- Cd2BiKF8 (space group Pmmm): r2SCAN electron effective mass along [100] 0.64 mₑ, m_e* along c 0.74 mₑ, m_e*[010] 2.1 mₑ